Computed values

Crystal, Space group, Method, Result
trigonal Li₄BaZn, "P3̄m1, no. 164", r2SCAN, computed bandgap 0.00 eV
tetragonal ThNF, "P4/nmm, no. 129", r2SCAN+rVV10, magnetization M 0.00 μB/atom
CaBiH, P4/nmm, r2SCAN, magnetization M 0.00 μB/atom
tetragonal LuCu₂Si₂, "I4/mmm, no. 139", r2SCAN, "phonon-limited resistivity at room temperature along the most conductive direction (r2SCAN) 9.48 μΩ-cm; ρ_max/ρ_min over crystal directions in r2SCAN 1.18; Ziman resistivity ρe-ph at T = 77 K (r²SCAN) 1.40 μΩ-cm; r2SCAN relative temperature coefficient of the electron-phonon resistivity, d(ln ρ)/dT, at room temperature 0.384 % per K; Drude relaxation time at room temperature (r2SCAN) 20.8 fs; unscreened plasma frequency ωp from the r²SCAN functional 4.85 eV"
monoclinic PdOsAs₂Se₂, "P2₁, no. 4", r2SCAN+rVV10, volume 18.1 Å^3/atom
orthorhombic SbTeBr, "Pnma, no. 62", r2SCAN+rVV10, ρ_calc 5.56 g cm⁻³; energy above the convex hull of competing phases 10 meV per atom; cohesive energy (E_coh) 2.64 eV atom⁻¹
orthorhombic Ti₂N₂IBr, "Pmmn, no. 59", r2SCAN+D4, ΔEf -1.52 eV atom⁻¹
tetragonal ZrTi₃As₂, "P4/mmm, no. 123", r2SCAN, "phonon-limited resistivity along the most conductive direction at room temperature 18.73 μΩ-cm; electrical resistivity anisotropy ratio (max/min) 3.77; Ziman resistivity ρe-ph at T = 77 K (r²SCAN) 2.71 μΩ-cm; r2SCAN relative temperature coefficient of the electron-phonon resistivity, d(ln ρ)/dT, at room temperature 0.387 % per K; Drude relaxation time at room temperature (r2SCAN) 16.6 fs; unscreened plasma frequency ωp from the r²SCAN functional 3.45 eV"